With DFT-PBEsol, we obtain for Hg4SrAs2 (mercury strontium arsenide) (R-3m, No. 166) a volume of 24 Å³/atom.